DFT results

| Compound | System | Method | Remark | Quadrupole coupling C_Q of ⁷¹Ga [MHz] | Field-gradient asymmetry η |
|---|---|---|---|---|---|
| amorphous InGaZnO4 of low density (4.75 g/cm³) | Ga atom (with a share of the trapped electrons; neighbours O at 1.83, 1.88 and 1.93 Å; nearest metal Ga at 2.42 Å; 2.96 Å from the defect) at interstitial H (charge -1; as a hydroxyl; nearest metals Ga at 2.4 Å, Zn at 2.6 Å, In at 2.6 Å, Ga at 3.0 Å and Ga at 3.1 Å) | r²SCAN | such values missed their lab check; a learned potential made the glass; metals trap two of the electrons, and in HSE06 such forms are almost never as stable as charge +1; includes a lasting rearrangement of the glass | 23.9 | 0.79 |